Simulation summary

Within PBEsol, PtSnZr2 (Amm2, no. 38) ((3+3) SL) is found to have a formation energy of -0.77 eV per atom.

Within PET-OMAD-S (machine-learned potential), GaPtTa6 (Pm-3, no. 200) is found to have a formation energy of -0.30 eV per atom.

LaORh2Si2 (I4/mmm, no. 139) was studied in TM (remark: doubtful: it includes the strain energy of another functional's geometry), where its formation energy equals -1.51 eV per atom.

Bi2PPbSbSnZn2 (P1, no. 1) ((1+1) SL) was studied in SCAN+rVV10 (remark: doubtful: it includes the strain energy of another functional's geometry), where its formation energy equals 0.03 eV per atom.